DFT results

| crystal | symmetry | theory | remark | net magnetic moment [μB per atom] |
|---|---|---|---|---|
| Li4FeSbO6 | C2 | r2SCAN | - | 0.00 |
| LaLuO3 | Pnma | HSE06 | - | 0.00 |
| PdLaAgO4 | C2/c, monoclinic | PBE | - | 0.00 |
| NaIn5Se5S3 | R3m | r2SCAN+rVV10 | - | 0.00 |
| Al3Mg8Ag3S14 | P2_1, monoclinic | HSEsol | - | 0.00 |
| CoNiSr2O5 | Ima2, orthorhombic | r2SCAN+U | the magnetic order is undecided | 0.11 |
| Ir4NiLa | P-6m2, hexagonal | r2SCAN | - | 0.00 |
| CsGaC2N4 | I4/mcm, tetragonal | r2SCAN+rVV10 | - | 0.00 |
| Hf2Ga | I4/mcm | r2SCAN | - | 0.00 |
| TbPd3Ge4 | C2/m | r2SCAN | 4f moments left out | 0.00 |
| Nb4Al4Si2C9 | P-3m1 | r2SCAN | - | 0.00 |
| Ce3B14 | Cmmm, orthorhombic | PBE | - | 0.00 |
| ThSc2SrO6 | Pmc2_1, orthorhombic | r2SCAN | - | 0.00 |
| AlLiKRbF6 | F-43m, cubic | PBE | - | 0.00 |
| Mn4CuLi3O12 | Imm2, orthorhombic | r2SCAN | - | 0.40 |
| Bi5Y3Se12 | Cm, monoclinic | r2SCAN+rVV10 | - | 0.00 |